Simulation summary

Pb2SnZn2Se5 (I4mm) | PET-OMat-S (machine-learned potential) | E_form -0.39 eV per atom
PdNiSn (P4/nmm) | vdW-DF2 | E_form -0.19 eV per atom